Calculated properties

When an O atom (bonded to 2 Ga at 1.78 to 1.80 Å) in amorphous multicomponent oxide with In, Ga and Zn cations in a mole ratio of 1:4:1 (quenched sample no. 6, free of defects) is calculated with HSE06 on r2SCAN geometries (remark: such values missed their lab check; a learned potential made the glass), the quadrupole coupling C_Q of ¹⁷O is -5.56 MHz. We ran r2SCAN+rVV10//rev-vdW-DF2 on CHC(ads) → C2(ads) + H(ads) on Al-terminated Ni2Al3(10-11) (remark: the same calculation in rev-vdW-DF2 missed its lab check) and found that its activation barrier from the adsorbed reactant is 1.04 eV. We ran PBEsol ΔSCF on HSE06 geometries on an added P atom (bonded to 2 O at 1.54 to 1.70 Å and 1 P at 2.36 Å; 0.4 Å into the InP from the interface) at P on In's site (charge 0; 0.4 Å into the InP from the interface) in a stack of Al2O3 on In-terminated InP(001) (remark: atoms' shifts narrowly missed their lab check; one small model of the interface; this charge may be bound only by the small cell) and found that its core-level P 2p binding-energy shift (relative to the mean line inside the InP without the defect) is 2.32 eV, its initial-state part of the P 2p shift (relative to the mean line inside the InP without the defect) is 1.39 eV and its final-state (screening) part of the P 2p shift (relative to the mean line inside the InP without the defect) is 0.93 eV. We ran r2SCAN-D4/SMD//B3LYP-D4 with 12 explicit outer waters on the aqueous [TiCl5(H2O)]⁻/[TiCl5(H2O)]²⁻ couple (remark: the method's mean absolute error on like measurements is 0.30 V) and found that its standard reduction potential vs SHE is -0.13 V.